Computed values

Task: estimate the PBE+D3(BJ) result for a free-standing 2D crystal of ordered Ba0.5Sr0.5FI (remark: doubtful: it includes the strain energy of another functional's geometry).
Answer: E_mix (reference: SrFI and BaFI sheets of the same type) 10.40 meV per atom